Q: What does SCAN give for monoclinic Ga3 In1 P2 Sb2 (No. 5) (remark: doubtful: it includes the strain energy of another functional's geometry)?
A: The mixing enthalpy with respect to I-42d In2PSb and I-42d Ga2PSb is 11.28 meV/atom.

Q: What does PBEsol+D3(BJ) give for monoclinic Ga1 In3 P2 Sb2 (No. 5) (remark: doubtful: it includes the strain energy of another functional's geometry)?
A: The mixing enthalpy with respect to I-42d In2PSb and I-42d Ga2PSb is 5.067 meV/atom.

Q: What does BEEF-vdW give for monoclinic Ga1 In1 P1 Sb1 (No. 9)?
A: The mixing enthalpy with respect to I-42d In2PSb and I-42d Ga2PSb is 7.948 meV/atom.